Computed values

Compound	Symmetry	Case	Functional	Remark	Result
substitutional La on the Ti site in amorphous Ti38B25N37	-	mean over sites	PBEsol on r2SCAN geometries	not checked against measurements; a learned potential made the glass	site-substitution energy against elemental bulk La and Ti 2.09 eV
a shorted capacitor of wurtzite Al0.67Sc0.33N (0001) between Mo(110) electrodes	-	8 cation planes thick, ordered alloy with zigzag chains of the rarer cation, bcc Mo strained to fit the film, abrupt single-domain model, with Ru in place of the metal of the electrode's first plane at its top interface, polarized away from the top interface, planes counted from the interface that the polarization points away from	r2SCAN+rVV10	not checked against measurements; an electrode reconstructed	PDOS of cation plane 1 at the Fermi level 0.024 per eV per cation; PDOS of cation plane 2 at the Fermi level 0.0038 per eV per cation; PDOS of cation plane 3 at the Fermi level 0.00038 per eV per cation; PDOS of cation plane 4 at the Fermi level 9.3e-05 per eV per cation; PDOS of cation plane 5 at the Fermi level 0.00027 per eV per cation; PDOS of cation plane 6 at the Fermi level 0.0014 per eV per cation
corundum-type Ga2O3	-	Au_i, in the growth that favours it most, with chemical potentials relative to the elements of 0 eV for Au	r2SCAN with HSE06 band edges	a lower state may be missing; an unsure finite-size correction; the guest may have taken a host atom's site; not checked against measurements	energy of formation for net charge +5 with the electron chemical potential at the VBM -2.87 eV; energy of formation for net charge +4 with the electron chemical potential at the VBM -1.75 eV; energy of formation for net charge +3 with the electron chemical potential at the VBM -0.09 eV; E_form (EF at midgap) 6.87 eV
the reaction Rh(acac)2* + O* → Rh(acac)* + CH3C(O)2CHC(CH3)O* on Rh(100)	-	acac: acetylacetonate	harmonic transition-state theory on optB88-vdW//rev-vdW-DF2	the same calculation in rev-vdW-DF2 missed its lab check on barriers; the barrier may be too low, as DFT didn't follow the whole path; DFT didn't follow the whole path	lg(kf/s⁻¹) at 200 °C, site-normalised, unit coverages -5.0; lg(kf/s⁻¹) at 300 °C, site-normalised, unit coverages -1.6; lg(kf/s⁻¹) at 400 °C, site-normalised, unit coverages 0.8; log10 of the backward rate constant in site⁻¹ s⁻¹ at 300 °C and unit coverages 3.1
monoclinic HfO2	P21/c	N on O's site next to Ta on Hf's site, charge -1, spin 1/2, on the O site with 4 Hf at a mean 2.20 Å, about C1 symmetry, nucleus: Hf with 6 O at 2.05 to 2.26 Å and 1 N at 2.12 Å, 3.34 Å from the atom with the most spin	DD-PBE0 on HSE06 geometries	hardly checked against measurements for such a metal; the isotropic part lacks core polarization	¹⁷⁷Hf Fermi contact hyperfine interaction 19.1 MHz; ¹⁷⁷Hf anisotropic hyperfine parameter b (A∥ = a + 2b) -0.36 MHz
alpha-quartz SiO2	-	V_Si-H_i complex, net spin 1 μB at charge -2 and 0 μB at charge -3, in a metastable form at charge -3	HISS	one charge is never the lowest (negative U); an unsure charge correction; one vibration describes it poorly; such values missed their lab check	Huang–Rhys factor on the q = -2 potential energy surface, starting from the q = -3 structure 37; effective vibrational quantum ħΩ at charge -2 along the generalized coordinate Q between charge states -2 and -3 42 meV; Huang–Rhys factor on the q = -3 potential energy surface, starting from the q = -2 structure 110; effective vibrational quantum ħΩ at charge -3 along the generalized coordinate Q between charge states -2 and -3 22 meV
Si-Br cleavage reaction between the OH⁻ anion and halogen-etched silicon in aqueous media (cluster model: Si(SiH3)3-Br)	-	no further explicit waters, etchant at 1 mol/L, direct path with no adduct	ωB97M-V/SMD//B3LYP-D4	this method missed its lab check; no saddle was found, so a constrained structure stands in for it; with so few waters the separated reactants lie too high, so the etchant seems too reactive	Gibbs energy of activation Δ‡G at 25 °C referenced to the separated reactants (Si–O bond making, Si–Br bond breaking) 19.0 kJ mol⁻¹
subsurface interstitial H under the stepped Ir(211) surface	-	the most weakly bound atom of an adsorbed layer of 15.1 H atoms/nm² (11 per cell), with the others left on the surface, most stable site up to 2.15 Å deep	BEEF-vdW on rescaled rev-vdW-DF2 geometries	the same calculation in rev-vdW-DF2 missed its lab check on pure metals	ΔE relative to on-surface H 1.24 eV
NH2 on C2H5/Ru(0001) at a precoverage of 5.9 C2H5/nm²	-	1.02 nm² cell	RPBE//rev-vdW-DF2	the same calculation in rev-vdW-DF2 missed its lab check on clean surfaces	ΔE_form (ref. NH3(g) and H2(g)) 0.72 eV; ΔE_ads relative to the clean surface (positive = weaker adsorption) 0.90 eV
GaN	-	Mn_Ga-P_N complex, charge +1, spin 3/2, about Cs symmetry, nucleus: P with 1 Mn at 2.21 Å and 3 Ga at 2.25 to 2.26 Å, part of the defect, 2.21 Å from the atom with the most spin	DD-PBE0 on HSE06 geometries	-	N↑ − N↓ in the atom's Voronoi cell -0.142 electrons
bare Mo(110) surface	-	surface Mo atom (bonded to H and 10 Mo, and to Si of the adsorbate; level with the adsorbate-free surface's top heavy atom; one of 2 alike) beside reacted SiH2(NHtBu)2 (split into C8H21N2Si (on Mo) and H (on Mo)), coverage 0.65 per nm²	PBEsol ΔSCF on r2SCAN+rVV10 geometries	its lab check passed, but had no case like this; other products may be lower	Mo 3d5/2 BE (vs. EF, one-point calibration to experiment) 227.52 eV; XPS chemical shift of Mo 3d5/2 from the substrate component -0.38 eV
bare Cu(111) surface	-	C atom (bonded to 3 H and Al) of intact adsorbed AlMe, coverage 1.14 per nm²	r2SCAN on r2SCAN+rVV10 geometries	-	ground-state q_Bader(C) -0.73 e
amorphous Ga-Zn oxide (Ga:Zn = 5:1)	-	O atom (bonded to 3 Ga; 2.33 Å from the defect) at an O vacancy with one H 2.8 Å away (charge -1; as H on metal; the missing O was bonded to 3 Ga; the metals nearest to the vacant site are Ga at 1.5 Å, Ga at 1.6 Å, Ga at 2.3 Å, Ga at 2.9 Å and Ga at 3.1 Å)	r2SCAN meta-GGA	such values missed their lab check; a learned potential made the glass; metals trap two of the electrons	¹⁷O C_Q 6.12 MHz; electric field gradient asymmetry parameter 0.48
HfZrO4	Pc	Al_Zr-F_O complex, polar orthorhombic phase, Hf and Zr in alternate (001) planes, charge +1, spin 1/2, on the O site with 2 Hf and 1 Zr at a mean 2.11 Å, about C1 symmetry, nucleus: Hf with 7 O at 2.05 to 2.29 Å, 3.64 Å from the atom with the most spin	HSE06 hybrid DFT	a lower, rearranged state exists; the isotropic part lacks core polarization	¹⁷⁷Hf principal hyperfine coupling constant (smallest in magnitude) -3.30 MHz; principal component of A(¹⁷⁷Hf) with the second-largest magnitude -4.24 MHz; ¹⁷⁷Hf principal hyperfine coupling constant (largest in magnitude) -4.34 MHz
reaction SiCl4* → SiCl3* + Cl* on Ru/Si-terminated CsCl-type RuSi(110) with 6.2 CO per nm² preadsorbed	-	0.97 nm² cell	RPBE//rev-vdW-DF2	DFT didn't follow the whole path; the reactant is unbound in this method, so this means little	energy barrier for the surface reaction from the adsorbed initial state 1.93 eV
wurtzite AlN	P63mc	C on N's site next to Mg on Al's site, charge -1, spin 1/2, about C3v symmetry, nucleus: Al with 4 N at 1.86 to 1.91 Å, 4.92 Å from the atom with the most spin, mean of 3 alike	r2SCAN on HSE06 geometries	-	aluminum-27 nuclear quadrupole coupling eQV_zz/h -1.84 MHz; N↑ − N↓ in the atom's Voronoi cell 0.002 electrons